Computed values

crystal; symmetry; functional; maximum on-site magnetic moment [μB]; spontaneous magnetization [T]; lowest energy among non-FM spin configurations, referenced to FM [meV per magnetic atom]
CALGO; I4mm; r2SCAN; 6.85; 0.00; -1